crystal	space group	system	functional	result
cubic NbHf₃C₄	Pm3̄m, cubic	lattice parameters set to Hf₃ZrC₄ values	DFT (LDA)	density of states within about 0.2 eV of the Fermi level 0.206 states/eV per atom
tetragonal Zn₂Cu₂LaB	P4/mmm, tetragonal	-	LAK	density of states within about 0.2 eV of the Fermi level 0.549 states/eV per atom
orthorhombic Pt₂YSr	Amm2, orthorhombic	-	SCAN+rVV10	density of states within about 0.2 eV of the Fermi level 0.425 states/eV per atom; mean Fermi velocity 5.174 10⁵ m/s
tetragonal CuBiOTe	P4/nmm, tetragonal	-	DFT-PBEsol	density of states within about 0.2 eV of the Fermi level 0.098 states/eV per atom; shear modulus (Hill average) 28.44 GPa; Young's modulus (Hill average) 76.06 GPa; elastic constant C11 137.0 GPa; elastic constant C12 58.49 GPa; elastic constant C13 57.02 GPa
trigonal Co₂ZrP₂	P3̄m1, trigonal	under an applied pressure of 1.5 GPa	DFT-r2SCAN	density of states within about 0.2 eV of the Fermi level 0.807 states/eV per atom
monoclinic Ga₅NSb₄	Cm, monoclinic	-	DFT-PBEsol	density of states within about 0.2 eV of the Fermi level 0.094 states/eV per atom
orthorhombic In₃GaP₃Bi	Pmm2, orthorhombic	-	DFT-r2SCAN	density of states within about 0.2 eV of the Fermi level 0.024 states/eV per atom
tetragonal Fe₂GdSi₂	I4/mmm, tetragonal	-	WC	density of states within about 0.2 eV of the Fermi level 0.919 states/eV per atom; spin polarisation near the Fermi level 0.64 %; largest spin moment on one atom 6.952 μB